Calculated properties

Calculations on O6 Pb1 Sr1 Ti2 (space group Pmm2) with PBEsol yield an energy of formation of -2.8 eV per atom. Calculations on MAX-phase niobium gallium carbide with MS0 (remark: doubtful: it includes the strain energy of another functional's geometry) yield an energy of formation of -0.6 eV per atom. With r²SCAN+rVV10, we obtain for C1 N2 Nb1 Zr2 (space group Imm2) an energy of formation of -1.5 eV per atom. With r²SCAN+D3(BJ), we obtain for potassium tellurate(IV) (space group P321) a static permittivity of 6. Calculations on MgBeZnSe3 (space group P3m1) (+1.2% shear strain between [1-100] and [0001]) with r2SCAN yield a static permittivity of 8. With SevenNet-l3i5 (machine-learned potential), we obtain for Nb8 Ta1 W3 (space group C2/m) a volume of 18 Å³ per atom. Calculations on Hf1 S1 Se1 (space group P3m1) (P = 2 GPa) with rVV10 yield a volume of 23 Å³ per atom. With LDA, we obtain for Ni2 Pb1 Ta1 (space group Fm3̄m) a density of states within about 0.2 eV of the Fermi level of 0.459 states/eV per atom, a mean Fermi velocity of 4.723 10⁵ m/s, a shear modulus (Hill average) of 36.12 GPa, a Young's modulus (Hill average) of 102.2 GPa, an elastic constant C11 of 217.0 GPa and an elastic constant C12 of 189.7 GPa.